{"formula": "AlGaInN₃", "sg": "P3m1", "case": "neutral missing Al atom (V(Al)) (site 2 of 2), 36-site supercell", "xc": "PBEsol", "mean outward shift of the defect site's first shell of neighbours [Å]": 0.362, "largest shift of a host atom [Å]": 0.488}
{"formula": "In8Se5S3", "sg": "Pm", "case": "neutral Se vacancy (site 1 of 5), 32-atom cell", "xc": "PBE+D3(BJ)", "mean outward shift of the defect site's first shell of neighbours [Å]": -0.258, "largest shift of a host atom [Å]": 0.299}
{"formula": "Mn5Si3-type V₅Si₃", "case": "neutral missing Si atom (Va(Si)), 32-site supercell", "xc": "PBE", "mean outward shift of the defect site's first shell of neighbours [Å]": -0.050, "largest shift of a host atom [Å]": 0.303}
{"formula": "Al₅GaP₂As₄", "sg": "Cm", "case": "neutral antisite As on the P sublattice (As(P)), 36-site supercell", "xc": "PBE", "mean outward shift of the defect site's first shell of neighbours [Å]": 0.066, "largest shift of a host atom [Å]": 0.071}
{"formula": "δ′-NbN", "case": "neutral missing N atom (V(N)), 36-site supercell", "xc": "PBE", "mean outward shift of the defect site's first shell of neighbours [Å]": 0.004, "largest shift of a host atom [Å]": 0.032}
{"formula": "SbFeO3", "sg": "R3c", "case": "neutral Sb vacancy, 30-atom cell", "xc": "PBEsol", "mean outward shift of the defect site's first shell of neighbours [Å]": 0.314, "largest shift of a host atom [Å]": 0.586}
{"formula": "TaMoS4", "sg": "P-3m1", "case": "neutral S vacancy (site 2 of 4), 36-atom cell", "xc": "PBE+D3(BJ)", "mean outward shift of the defect site's first shell of neighbours [Å]": 0.174, "largest shift of a host atom [Å]": 0.352}
{"formula": "NbSi2", "sg": "P3212", "case": "neutral Nb vacancy, 27-atom cell", "xc": "PBEsol", "mean outward shift of the defect site's first shell of neighbours [Å]": -0.060, "largest shift of a host atom [Å]": 0.152}
{"formula": "NbWSe2Te2", "sg": "P3m1", "case": "neutral W vacancy, 24-atom cell", "xc": "rev-vdW-DF2", "mean outward shift of the defect site's first shell of neighbours [Å]": 0.018, "largest shift of a host atom [Å]": 0.367}
{"formula": "HgTi₂C₂", "sg": "P4mm", "case": "neutral antisite C on the Hg sublattice (C(Hg)), 40-site supercell", "xc": "PBE", "mean outward shift of the defect site's first shell of neighbours [Å]": -0.390, "largest shift of a host atom [Å]": 0.390}
{"formula": "Al₂Sc₃N₅", "sg": "C2/m", "case": "neutral antisite Al on the Sc sublattice (Al(Sc)) (site 1 of 2), 30-site supercell", "xc": "PBEsol", "mean outward shift of the defect site's first shell of neighbours [Å]": -0.069, "largest shift of a host atom [Å]": 0.080}
{"formula": "InSc2AlN4", "sg": "P-4m2", "case": "neutral N vacancy (next to 2 In and 2 Sc), 32-atom cell", "xc": "r²SCAN", "mean outward shift of the defect site's first shell of neighbours [Å]": -0.109, "largest shift of a host atom [Å]": 0.162}